Simulation summary

Compound; Space group; Case; Theory; Remark; Result
monoclinic Sr₃Ca₃Sn₁₀; C2, no. 5; -; GGA-PBEsol; -; formation energy from the elements -0.60 eV/atom
tetragonal Ga₅N₄P; I4̄m2, no. 119; -; GGA-PBEsol; -; D(E) averaged from about 0.2 eV below to about 0.2 eV above EF 0.050 states/eV per atom
tetragonal Ba₄Hf₃O₁₀; I4/mmm, no. 139; -; LAK; -; electron band mass 1.26 m₀
tetragonal CsRbK₂Sr₄Bi₄; I4mm, no. 107; -0.8% isotropic strain within the (001) plane; HSE06 hybrid DFT; -; computed VBM–CBM gap 1.16 eV
triclinic C₁₆H₄Cl₄N₄; P1̄, no. 2; -; MVS; -; computed VBM–CBM gap 1.87 eV
tetragonal UCuP₂; P4/nmm, no. 129; -; SevenNet-0 (machine-learned potential); -; formation energy from the elements -0.69 eV/atom
tetragonal ZrTl₂Ga; I4/mmm, no. 139; -; PET-OMat-S (machine-learned potential); -; "c44 41.57 GPa; ν (Hill average) 0.265; speed of sound (longitudinal, polycrystalline) 3.410 km/s; polycrystalline transverse sound velocity 1.929 km/s; elastic-constant Debye temperature TD 226.5 K"
tetragonal Ta₄RhNi; I422, no. 97; -; r2SCAN meta-GGA; -; bulk modulus 235 GPa
trigonal TaSiGe; P3₁12, no. 151; -2.4% uniaxial deformation along [0001], cell otherwise fixed; r2SCAN meta-GGA; -; "average nearest-neighbour interatomic distance 2.565 angstrom; minimum distance from Ge to its nearest neighbors 2.553 angstrom; longest Ge–neighbour distance in the first coordination sphere 2.884 angstrom"
orthorhombic Ru₃Co; Immm, no. 71; -; r2SCAN meta-GGA; -; "D(E) averaged from about 0.2 eV below to about 0.2 eV above EF 1.077 states/eV per atom; Fermi velocity averaged over the Fermi surface 3.642 10⁵ m/s; spin polarization P close to the Fermi level -1.16 %; maximum site-projected spin moment 2.160 μB"
triclinic C₈H₁₀ClN₃O; P1̄, no. 2; 1 GPa; r²SCAN+D4; -; computed VBM–CBM gap 2.95 eV
orthorhombic Fe₃CoPtNi₇; Pmmm, no. 47; -1% isotropic strain within the (001) plane; HSE06 hybrid DFT; -; computed VBM–CBM gap 0.00 eV
cubic neptunium monobismuthide; Fm3̄m, no. 225; -; MACE-MPA-0 (machine-learned potential); -; average volume per atom 32.7 A^3/atom
tetragonal ScPtCo₂; P4/mmm, no. 123; up-up-down-down spin configuration; DFT-LDA; -; magnetic moment per atom 0.00 μ_B/atom
monoclinic Zn₄S₂SeTe; Pm, no. 6; (001) biaxial strain, ε∥ = -2.4%, ε⊥ = 0; PET-OMAD-S (machine-learned potential); -; "E(ε) − E(0) 12.59 meV per atom; ⟨σ∥⟩ (tension positive) -4.000 GPa"
tetragonal AuAlS₂; P4₂/m, no. 84; -; GGA-PBEsol; doubtful: it relaxed to a cell whose proportions differ from the given one's by over 8%; low-frequency dielectric constant 6.3